formula	system	theory	remark	shortest bond length Si-N [Å]	longest bond length Si-N [Å]	bond length Si-C (to the adsorbate) [Å]
bare β-Si3N4(0001)	surface Si atom (bonded to 3 N, and to C of the adsorbate; 0.2 Å below the adsorbate-free surface's top heavy atom) beside intact adsorbed GaEt3, coverage 0.67 per nm²	r²SCAN+rVV10	the surface is metastable, as it has a lower form; partly dissociated, with a bond stretched by over 18%; at best metastable, as a reacted form is lower	1.63	1.83	1.89